First-principles data

## monoclinic strontium stannate (P2$_{1}$/m), point defect $\mathrm{H_{O}}$ (site 2 of 3), 1 in 18
HSE results
a: 6.413 Å
b lattice parameter: 3.986 Å
c-axis length: 6.880 Å
change in average atomic volume: -1.171 %

## PtPd4Cu4 (I4/mmm)
PET-OMat-S (machine-learned potential) results
Hill-averaged shear modulus G$_{H}$: 50.81 GPa
Hill-averaged Young's modulus: 138.1 GPa
elastic tensor component C$_{11}$: 250.1 GPa
elastic tensor component C$_{12}$: 101.7 GPa
elastic tensor component C$_{13}$: 143.4 GPa
elastic tensor component C$_{33}$: 190.4 GPa

## monoclinic Ba$_{2}$Y$_{2}$LiCuSe$_{6}$ (Pm)
GGA-PBEsol results
longitudinal sound velocity v$_{l}$ (polycrystalline): 3.988 km s⁻¹
aggregate shear-wave velocity V$_{S}$: 2.290 km s⁻¹
Debye temperature from elastic wave velocities: 254.5 K

## full-Heusler VRu$_{2}$Ga, neutral point defect $\mathrm{Ru_{Ga}}$, 32-atom cell, from the pure elements
GGA-PBEsol results
formation energy: 2.48 eV

## CdSe (Pmmn), (100) surface, 8.6 Å film
LDA results
ionization energy: 6.01 eV
experiment: CdSe (P63mc): ionisation energy = 6.65 eV

## orthorhombic Ru$_{3}$CuAl$_{8}$ (Immm), (010) slab, 12.5 Å film
GGA-PBEsol results
surface energy σ: 1.73 J m⁻²

## TaMo2C, (11-20) film, about 8 Å thick (on the ordered crystal's own axes)
r²SCAN results
average DOS within approximately ±0.2 eV of the Fermi level: 0.752 states/eV per atom

## Ta5Mo3 (P4/mmm)
HSE results
computed bandgap energy: 0.00 eV

## Y3ScAl4 (P4/mmm), (110) surface, 4.9 Å film
AM05 results
WF: 2.49 eV

## orthorhombic CrPt$_{5}$ (Cmmm)
PET-OMat-S (machine-learned potential) results
Hill-averaged shear modulus G$_{H}$: 78.50 GPa
Hill-averaged Young's modulus: 210.5 GPa
Poisson's ratio (Hill): 0.341
longitudinal sound velocity v$_{l}$ (polycrystalline): 4.148 km s⁻¹
aggregate shear-wave velocity V$_{S}$: 2.040 km s⁻¹
Debye temperature from elastic wave velocities: 276.1 K

## orthorhombic Hf$_{3}$CuC (Cmcm), (110) slab, 12.6 Å film
PET-OMAD-S (machine-learned potential) results
surface energy σ: 2.23 J m⁻²

## orthorhombic MgZr$_{2}$In$_{5}$ (Pbam), point defect $\mathrm{Pb_{In}}$ (site 2 of 3), 1 in 20
r²SCAN results
average DOS within approximately ±0.4 eV of the Fermi level: 0.429 states/eV per atom

## AuBiO2, (001) film, about 12 Å thick (on the ordered crystal's own axes), with As for the outermost Bi
HSE results
conduction band minimum below the vacuum level: 4.02 eV

## tetragonal ZrGaSe (P4/nmm), (100) slab, 9.1 Å film
LDA results
average DOS within approximately ±0.2 eV of the Fermi level: 0.676 states/eV per atom

## orthorhombic TiRhAs (Pnma), point defect $\mathrm{Sc_{Ti}}$, 1 in 8
r2SCAN+rVV10 results
remark: doubtful: it includes the strain energy of another functional's geometry
ΔE$_{sub}$: -0.67 eV

## rhombohedral MgHg$_{3}$S$_{3}$Se (R3m), (11$\bar{2}$0) slab, 8.3 Å film
r2SCAN+rVV10 results
remark: doubtful: it includes the strain energy of another functional's geometry
surface energy σ: 0.39 J m⁻²